Calculated properties

Rh$_{4}$SnSb (Cmcm) was studied in r2SCAN meta-GGA, where its Sb 5s electron count per atom (filled states) equals 1.5, its occupied Sb 5s band centre relative to E$_{F}$ equals -10.75 eV, its Sb 5p electron count per atom (filled states) equals 3.1 and its occupied Sb 5p band centre relative to E$_{F}$ equals -4.90 eV.

Ag2PdO2 (C2/m) was studied in r2SCAN meta-GGA, where its EFG V$_{zz}$ (Ag) equals -4.79 ×10²¹ V/m², its electric field gradient asymmetry η at the silver nucleus equals 0.72, its EFG V$_{zz}$ (O) equals -5.23 ×10²¹ V/m², its electric field gradient asymmetry η at the oxygen nucleus equals 0.45, its magnitude of e²qQ/h at the O site equals 3.24 MHz and its highest NQR transition frequency for O equals 0.937 MHz.